Simulation summary

r²SCAN predicts that a Hg atom occupying a Cu lattice site in CuIn3As2Te2 (P-4m2) (1 of 4 replaced) (remark: doubtful) has a ΔE_sub of 0.44 eV.